Calculated properties

atomic H adsorbed on Rh(111) precovered with 4.0 C per nm², 1.01 nm² cell; RPBE//rev-vdW-DF2 (remark: the same calculation in rev-vdW-DF2 missed its lab check on clean surfaces); formation energy relative to H<sub>2</sub>(g) -0.28 eV; change in adsorption energy relative to the clean surface (positive = weaker binding) 0.10 eV
Ru(PF<sub>3</sub>)<sub>4</sub> on the (0001) surface of ruthenium; r2SCAN+rVV10//rev-vdW-DF2 (remark: the same calculation in rev-vdW-DF2 missed its lab check; some starts fell apart, so it may be short-lived); formation energy referenced to solid Ru and gas-phase HF, PH<sub>3</sub> and H<sub>2</sub> -11.10 eV
atomic aluminum adsorbed on molybdenum (110); r2SCAN+rVV10//rev-vdW-DF2 (remark: the same calculation in rev-vdW-DF2 missed its lab check); formation energy referenced to solid Al -0.48 eV
interstitial O in amorphous InGaZnO4 of low density (4.75 g/cm³), at a site where it rests at charge 0 as a peroxide ion, with O bonded to Zn at 1.92 Å, In at 2.20 Å, and O bonded to In at 2.14 Å, In at 2.31 Å, Fermi level at the conduction band minimum, against ½O2; HSE (remark: a learned potential made the glass; not checked against measurements, and a related check on crystals missed; a single hole may be bound too weakly; one site in one model; includes a lasting rearrangement of the glass); ΔE<sub>f</sub> (charge -1) 0.44 eV
CCCCC adsorbed on Al-terminated Al3Ti(110); optB88-vdW//rev-vdW-DF2 (remark: the same calculation in rev-vdW-DF2 missed its lab check); E<sub>f</sub> (vs. CH<sub>4</sub>(g), H<sub>2</sub>(g)) 8.13 eV
interstitial N<sub>2</sub> in a-InGaZnO with In:Ga:Zn = 3:2:1, E<sub>F</sub> = E<sub>CBM</sub>, with respect to N<sub>2</sub>(g), site bordering a void, geometry at charge 0: N<sub>2</sub> molecule, both N atoms without metal bonds; r²SCAN (remark: a learned potential made the glass; not checked against measurements; without dispersion; one site in one model); ΔE<sub>f</sub> (charge 0) 1.44 eV
PF/t-MoSi<sub>2</sub>(112) (Si-terminated); r2SCAN+rVV10//rev-vdW-DF2 (remark: the same calculation in rev-vdW-DF2 missed its lab check); E<sub>f</sub> [HF(g)/PH<sub>3</sub>(g)/H<sub>2</sub>(g) reference] -1.01 eV
BHOC(CF3)(CHC(CF3)(O)) adsorbed on Ir(111); r2SCAN+rVV10//rev-vdW-DF2 (remark: the same calculation in rev-vdW-DF2 missed its lab check; some starts fell apart, so it may be short-lived); formation energy relative to BH<sub>3</sub>(g), H<sub>2</sub>O(g), CH<sub>4</sub>(g), HF(g) and H<sub>2</sub>(g) 6.40 eV
Ti(CH2)(CH3)Cp2 adsorbed on Si/Ti-terminated C54-TiSi2(131) (axes a < b < c); rev-vdW-DF2 (remark: this method missed its lab check); formation energy w.r.t. Ti(s) + CH<sub>4</sub>(g) + H<sub>2</sub>(g) 9.92 eV
CH2C(CH)O adsorbed on Pt(111); optB88-vdW//rev-vdW-DF2 (remark: the same calculation in rev-vdW-DF2 missed its lab check); E<sub>f</sub> [CH<sub>4</sub>(g)/H<sub>2</sub>O(g)/H<sub>2</sub>(g) reference] 3.40 eV
Me-amd adsorbed on Si-terminated IrSi(011) (axes b < a < c), Me-amd: N,N'-dimethylacetamidinate; r2SCAN+rVV10//rev-vdW-DF2 (remark: the same calculation in rev-vdW-DF2 missed its lab check); E<sub>f</sub> [CH<sub>4</sub>(g)/NH<sub>3</sub>(g)/H<sub>2</sub>(g) reference] 2.74 eV